Task: estimate the r2SCAN result for ScPd6Cu in #225 (remark: metallic, and in good metals electrons carry most of the heat).
Answer: Pugh's ratio B/G 3.78, longitudinal sound velocity 4.64 km/s, speed of sound (transverse waves) 2.05 km/s, average acoustic velocity 2.32 km/s, θD 280 K and minimum phonon thermal conductivity 0.80 W/m-K